When a Ta$_{Cd}$ center in sphalerite-type CdTe is calculated with r2SCAN+rVV10, the distance from the Ta atom to its nearest neighbour, Te (charge +1) is 2.74 Å and the displacement of the Ta atom from the lattice site (charge +1) is 0.05 Å.